Calculated properties

Crystal & Space group & Functional & Orbital-resolved DOS at E$_{F}$ for La 5d (eV⁻¹ per La atom) & Orbital-resolved DOS at E$_{F}$ for La 4f (eV⁻¹ per La atom) & Orbital-resolved DOS at E$_{F}$ for Ru 4d (eV⁻¹ per Ru atom) & Orbital-resolved DOS at E$_{F}$ for Si 3p (eV⁻¹ per Si atom) \\
\hline
La$_{2}$Ru$_{12}$Si$_{7}$ & P-6, hexagonal & r²SCAN & 0.49 & 0.10 & 1.20 & 0.18 \\